First-principles data

optB88-vdW gives an atomically thin sheet of CaH4MgO4 an electron affinity of 1.02 eV.
LDA predicts that an atomically thin sheet of boron antimonide (BSb) has an electron affinity of 4.41 eV.
GGA-PBE gives an atomically thin sheet of moly disulfide (MoS2) an electron affinity of 4.25 eV.
LDA predicts that an atomically thin sheet of MoWSe4 has an electron affinity of 3.90 eV.
GGA-PBEsol gives an atomically thin sheet of TiHf2S6 (biaxially strained in plane by -0.5%) an electron affinity of 5.59 eV.
rSCAN gives an atomically thin sheet of indium(II) selenide (InSe) (biaxially strained in plane by +4.8%) an electron affinity of 5.08 eV.
HSE predicts that a sheet of MgO has an electron affinity of 1.71 eV.
WC gives an atomically thin sheet of SnZrS4 an electron affinity of 6.36 eV.
WC predicts that a sheet of WMoO6 (remark: doubtful) has an electron affinity of 7.55 eV.
HSE predicts that an atomically thin sheet of SbVC2 (biaxially strained in plane by +1.2%) (remark: doubtful) has an electron affinity of 5.33 eV.
GGA-PBEsol predicts that a sheet of TaRhS4 has an electron affinity of 5.46 eV.
GGA-PBE predicts that a sheet of MoSTe (+1% biaxial strain in its plane) (remark: doubtful) has an electron affinity of 3.51 eV.
LDA predicts that an atomically thin sheet of MoWO4 has an electron affinity of 6.01 eV.
HSE gives an atomically thin sheet of diarsenic triselenide (As2Se3) an electron affinity of 3.76 eV.
revPBE predicts that an atomically thin sheet of InYTe2Cl2 (biaxially strained in plane by +1.2%) (remark: doubtful) has an electron affinity of 3.88 eV.
PW91+SOC predicts that an atomically thin sheet of YLaGeI2 (biaxially strained in plane by +0.75%) (remark: doubtful) has an electron affinity of 4.50 eV.
vdW-DF-C09 gives an atomically thin sheet of WSSe an electron affinity of 3.67 eV.
HSE06@PBE predicts that an atomically thin sheet of InBiSb4Te9 (biaxially strained in plane by +0.8%) (remark: doubtful) has an electron affinity of 4.42 eV.
HSE gives a sheet of ZrSSe (remark: doubtful) an electron affinity of 4.87 eV.
r²SCAN predicts that a sheet of AlCl3 (+1% biaxial strain in its plane) has an electron affinity of 1.98 eV.
HSE03 predicts that an atomically thin sheet of MoWTe4 has an electron affinity of 3.49 eV.
HSE06@PBE gives an atomically thin sheet of gallium monotelluride (GaTe) an electron affinity of 3.64 eV.
GGA-PBEsol predicts that an atomically thin sheet of tin(II) oxide (SnO) (uniaxial strain of +1% parallel to the shortest primitive vector) has an electron affinity of 2.53 eV.
GGA-PBEsol predicts that an atomically thin sheet of stannic sulfide (SnS2) (uniaxial strain of +0.8% parallel to the shortest primitive vector) has an electron affinity of 5.27 eV.
LAK predicts that an atomically thin sheet of diantimony tritelluride (Sb2Te3) has an electron affinity of 4.27 eV.
PBE0@PBE gives a sheet of GeBi2Te4 (+1% uniaxial strain along a shortest lattice vector) (remark: doubtful) an electron affinity of 3.93 eV.
revTPSS gives an atomically thin sheet of LaSnSbTe4 (remark: doubtful) an electron affinity of 5.43 eV.
GGA-PBE gives an atomically thin sheet of platinic oxide (PtO2) an electron affinity of 5.30 eV.
GGA-PBEsol predicts that an atomically thin sheet of InSbTe3 (biaxially strained in plane by -2%) (remark: doubtful) has an electron affinity of 4.50 eV.
HSE06@PBE gives an atomically thin sheet of LaTe2I2 (lattice fixed to that of HfTe2I2) an electron affinity of 4.75 eV.
GGA-PBEsol gives an atomically thin sheet of W4Se7S (remark: doubtful) an electron affinity of 3.47 eV.
GGA-PBEsol predicts that an atomically thin sheet of ZrPtSSe3 (biaxially strained in plane by +1.5%) (remark: doubtful) has an electron affinity of 4.85 eV.